First-principles data

Q: What does ωB97M-V/SMD//B3LYP-D4 with no outer waters give for the [Fe(C3H2O4)2(H2O)2]²⁻ anion in water (octahedral, quintet, ligand bound by 4 carboxyl O; ligand, in any protonation state: malonate)?
A: The partial charge on Fe from IAO population analysis is 1.40 e, the mean intrinsic atomic orbital charge per malonate ligand is -1.77 e, the mean IAO fragment charge per aquo ligand is 0.07 e, the max q_IAO(H) is 0.426 e and the integrated spin density on Fe is 3.77.